Sr2CoZnO2S2 (P3m1)
functional: MACE-MPA-0 (machine-learned potential)
lowest optical phonon at the zone centre (negative if imaginary): 58.61 cm⁻¹

CdLiKSe2 (C2/m)
functional: GGA-PBEsol
electron effective mass: 0.20 m_e

Co3FeHf2 (P63/mmc)
functional: PET-OMat-S (machine-learned potential)
remark: without LO-TO splitting
highest zone-center phonon: 311 cm-1

AlGa4In3P8 (Pm), +2.25% shear strain between [100] and [010]
functional: r²SCAN
electron effective mass: 0.15 m_e